formula, space group, case, method, result
GeN4Si2(010), "P2_1/m, monoclinic", 5.9 Å thick film, DFT-PBEsol, specific surface energy 2.53 J/m^2
BeLa3PS4, P-43m, "silver on the beryllium site, 1 in 4", PET-OMat-S (machine-learned potential), energy of substitution 2.32 eV
Zn3SO6, R3, "Al substituting for Zn (site 3 of 3), 1 in 12", DFT-PBEsol, unit-cell edge length a 4.998 Å; c-axis lattice parameter 13.70 Å; average bond length at the dopant site (6 nearest neighbors) 1.950 Å; ΔV/V (per-atom volumes) -1.567 %
CaLiP, "P31m, trigonal", "In substituting for Li (In_Li), sublattice concentration 1/9", DFT-PBEsol, energy of substitution 2.13 eV